formula & symmetry & functional & result & measured \\
\hline
LiAl5Te4 & I-4 & r2SCAN+rVV10 & mass density 3.68 g/cm³; energy above the convex hull of competing phases 124 meV atom⁻¹; cohesive energy (E_coh) 3.42 eV per atom & - \\
palladium diarsenide & Pa3̄ & r2SCAN+rVV10 & mass density 7.86 g/cm³; cohesive energy (E_coh) 3.88 eV per atom; DOS at the Fermi level 0.137 per eV per atom & density 7.94 g/cm³ (pyrite, 298 K) \\
BaLa₉Al₂N₈ & P4mm & PBEsol & mass density 6.46 g/cm³; energy above the convex hull of competing phases 24 meV atom⁻¹; DOS at the Fermi level 0.40 per eV per atom & - \\
NiGa & P6/mmm & r2SCAN & mass density 7.69 g/cm³; energy above the convex hull of competing phases -2 meV atom⁻¹; cohesive energy (E_coh) 4.15 eV per atom; DOS at the Fermi level 0.37 per eV per atom & - \\
Ca₇Mg₁₆BeF₄₈ & Cm & r2SCAN0 & mass density 2.88 g/cm³ & - \\
KMn₈O₁₆ & P4/n & PBEsol & mass density 4.62 g/cm³; energy above the convex hull of competing phases -6 meV atom⁻¹; DOS at the Fermi level 0.29 per eV per atom & KMn8O16 (cryptomelane, C2/m): density 4.3 g/cm³ \\
BiTcO₅ & P2₁2₁2₁ & r2SCAN & mass density 5.18 g/cm³; energy above the convex hull of competing phases -7 meV atom⁻¹; cohesive energy (E_coh) 4.69 eV per atom & - \\
Ir2Si & Fm-3m & r2SCAN & mass density 15.52 g/cm³; energy above the convex hull of competing phases 31 meV atom⁻¹; cohesive energy (E_coh) 6.84 eV per atom; DOS at the Fermi level 0.78 per eV per atom & Ir2Si (Pnma): density 17.066 g/cm³ (X-ray) \\
Rb₂Ba₄Sr₂Ti₇O₂₀Cl₂ & Fmm2 & r2SCAN+rVV10 & mass density 5.22 g/cm³; energy above the convex hull of competing phases 65 meV atom⁻¹; cohesive energy (E_coh) 6.23 eV per atom & - \\
Fe₄GaAs & P6̄2m & r2SCAN & mass density 6.45 g/cm³; cohesive energy (E_coh) 4.02 eV per atom; DOS at the Fermi level 0.406 per eV per atom & - \\
Pt₆SnTe & I4mm & r2SCAN & mass density 16.80 g/cm³; cohesive energy (E_coh) 5.14 eV per atom; DOS at the Fermi level 0.544 per eV per atom & - \\
SrCa₂SnTe₄ & I4/mmm & r2SCAN & mass density 4.87 g/cm³; energy above the convex hull of competing phases 26 meV atom⁻¹; cohesive energy (E_coh) 3.80 eV per atom & - \\
Y₂Ir & Pnnm & r2SCAN & mass density 7.88 g/cm³; energy above the convex hull of competing phases 42 meV atom⁻¹; cohesive energy (E_coh) 5.85 eV per atom; DOS at the Fermi level 0.98 per eV per atom & - \\
TiIr₄Zn₃ & Im3̄m & r2SCAN & mass density 15.26 g/cm³; energy above the convex hull of competing phases 69 meV atom⁻¹; cohesive energy (E_coh) 5.18 eV per atom; DOS at the Fermi level 0.28 per eV per atom & - \\
Zn₉Se₈Cl₂ & P4₂/nmc & r2SCAN+rVV10 & mass density 5.00 g/cm³; energy above the convex hull of competing phases 7 meV atom⁻¹; cohesive energy (E_coh) 2.99 eV per atom & - \\
half-Heusler MgNiSb & - & r2SCAN & mass density 6.19 g/cm³; energy above the convex hull of competing phases -50 meV atom⁻¹; cohesive energy (E_coh) 3.41 eV per atom; DOS at the Fermi level 0.48 per eV per atom & - \\
W₁₄Os₃Ir₁₅ & Pm & r2SCAN & mass density 21.18 g/cm³; energy above the convex hull of competing phases 8 meV atom⁻¹; cohesive energy (E_coh) 7.87 eV per atom; DOS at the Fermi level 0.51 per eV per atom & - \\
Ta₃VP₄ & Pmm2 & PBEsol & mass density 10.03 g/cm³; energy above the convex hull of competing phases 18 meV atom⁻¹; DOS at the Fermi level 0.06 per eV per atom & - \\
TcIn26P26Se & F-43m & r2SCAN+rVV10 & mass density 4.81 g/cm³; energy above the convex hull of competing phases 51 meV atom⁻¹; cohesive energy (E_coh) 3.48 eV per atom; DOS at the Fermi level 0.07 per eV per atom & - \\
HoNi6Pt24Pb & Pm & r2SCAN & mass density 18.58 g/cm³; energy above the convex hull of competing phases 94 meV atom⁻¹; DOS at the Fermi level 0.93 per eV per atom & - \\
Y₂MgTe₄ & Pnma & r2SCAN+rVV10 & mass density 4.89 g/cm³; energy above the convex hull of competing phases 33 meV atom⁻¹; cohesive energy (E_coh) 4.40 eV per atom & - \\
nickel(II) sulfide & Cmcm & r2SCAN & mass density 5.34 g/cm³; energy above the convex hull of competing phases 126 meV atom⁻¹; cohesive energy (E_coh) 4.16 eV per atom; DOS at the Fermi level 0.48 per eV per atom & NiS (millerite, R3m): density 5.36 g/cm³, cohesive energy 4.12 eV per atom \\
CaZrO3 & R-3 & r2SCAN & mass density 4.36 g/cm³; energy above the convex hull of competing phases 17 meV atom⁻¹; cohesive energy (E_coh) 6.84 eV per atom & CaZrO3 (perovskite type, Pnma): density 4.621 g/cm³ (X-ray cell volume) \\
NaMg₃InTe₅ & P2₁3 & PBEsol & mass density 4.32 g/cm³; energy above the convex hull of competing phases 44 meV atom⁻¹ & - \\
AgHf₃Ti₆S₁₈ & P3̄m1 & r2SCAN & mass density 4.18 g/cm³; energy above the convex hull of competing phases 18 meV atom⁻¹; cohesive energy (E_coh) 5.21 eV per atom; DOS at the Fermi level 0.33 per eV per atom & - \\
CsTa₂WTe₂S₄ & Amm2 & r2SCAN & mass density 6.31 g/cm³; energy above the convex hull of competing phases 23 meV atom⁻¹; cohesive energy (E_coh) 5.11 eV per atom; DOS at the Fermi level 0.33 per eV per atom & - \\
Au₄Zn & C2/m & r2SCAN & mass density 16.77 g/cm³; energy above the convex hull of competing phases 23 meV atom⁻¹; cohesive energy (E_coh) 3.13 eV per atom; DOS at the Fermi level 0.27 per eV per atom & - \\
Zn₂AsBr & Pna2₁ & r2SCAN+rVV10 & mass density 4.84 g/cm³; energy above the convex hull of competing phases 20 meV atom⁻¹; cohesive energy (E_coh) 2.46 eV per atom & - \\
β-tellurium dioxide & - & r2SCAN+D4 & mass density 5.73 g/cm³; energy above the convex hull of competing phases -59 meV atom⁻¹ & density 5.91 g/cm³ (tellurite) \\
NbSbO₅ & P2₁/c & r2SCAN & mass density 5.88 g/cm³; energy above the convex hull of competing phases -26 meV atom⁻¹; cohesive energy (E_coh) 5.46 eV per atom & - \\
Pd2VO6 & P42/mnm & r2SCAN & mass density 6.42 g/cm³; energy above the convex hull of competing phases 47 meV atom⁻¹; cohesive energy (E_coh) 4.53 eV per atom & - \\
Pt₈Cu & I4/mmm & r2SCAN & mass density 20.09 g/cm³; cohesive energy (E_coh) 5.54 eV per atom; DOS at the Fermi level 1.077 per eV per atom & - \\